DFT results

Q: What does GW (G0W0 from PBE) give for WCrS2Se2 (P3m1, #156) (-1% biaxial strain in the (0001) plane)?
A: The theoretical bandgap is 0.9 eV.

Task: estimate the WC result for MgZnSeTe (Pmm2, #25).
Answer: average volume per atom 28 Å³ per atom